First-principles data

amorphous indium gallium zinc oxide with an atomic ratio of In:Ga:Zn = 5:1:6, O atom (bonded to 2 In and 2 Zn; 3.59 Å from the defect) at interstitial H (charge +1; as a hydroxyl; nearest metals Zn at 2.4 Å, Zn at 2.6 Å, In at 2.7 Å, In at 2.9 Å and Zn at 3.0 Å) by r2SCAN meta-GGA (remark: not checked against measurements; a learned potential made the glass; without the cell's charged background, about 0.2 eV higher per unit of positive charge; with the core hole its sign may differ) => initial-state O 1s binding energy relative to the average for oxygen in the defect-free film -0.14 eV, change in the atom's initial-state O 1s binding energy on introducing the defect 0.10 eV
surface-hydroxylated m-ZrO2(-111) (4.5 OH_br/nm²), O atom (in C5H7O2; bonded to C, and to 2 Zr of the surface) of reacted acetylacetone (enol) (split into C5H7O2 (on Zr) and H (on O)), coverage 0.75 per nm² by HSE06 ΔSCF on r²SCAN+rVV10 geometries (remark: its lab check passed, but had no case like this; other products may be lower) => O 1s XPS binding energy referred to the vacuum level of the surface before adsorption and calibrated to a single measured peak 536.41 eV, XPS chemical shift of O 1s from the substrate component 1.78 eV
bare Ge(100), with buckled dimers (p(2×2)), etch step PF3(g) → F (on 1 Ge) + PF2 (on 1 Ge) (PF3 breaking its P-F bond), 1.28 nm² cell by transition-state theory on rev-vdW-DF2//r²SCAN+rVV10 (remark: not checked against measurements; a higher saddle may lie on the way) => log₁₀ of the barrier-crossing rate (s⁻¹ per free site) from the gas phase at 25 °C and 1 Torr 2.4, log₁₀ of the barrier-crossing rate (s⁻¹ per free site) from the gas phase at 250 °C and 1 Torr 2.0, log₁₀ of the barrier-crossing rate (s⁻¹ per free site) from the gas phase at 600 °C and 1 Torr 2.0, log10 of the rate constant in s⁻¹ for reaction from the adsorbed state at 25 °C 6.1, log10 of the rate constant in s⁻¹ for reaction from the adsorbed state at 250 °C 8.9, log10 of the rate constant in s⁻¹ for reaction from the adsorbed state at 600 °C 10.5
β-gallium sesquioxide in C2/m, No. 12, P_O, in its lowest form at each charge by DD-r²SCAN (remark: not checked against measurements) => relaxation volume in charge state -1 with the Fermi level at the valence band maximum 14.9 Å3, ΔV_rel (q = -1, EF = EC) 7.7 Å3, rate of change of the formation energy with equibiaxial tensile strain in (001), charge -1, Fermi level at the top of the valence band -135 meV/%, slope of defect formation energy vs. tensile strain, uniaxial stress along [100], charge -1, Fermi level at the valence band edge 4 meV/%